At the HSE06 hybrid DFT level, MnAl7Ru8O32 [P-1] shows a cell volume per atom of 9.7 Å^3/atom.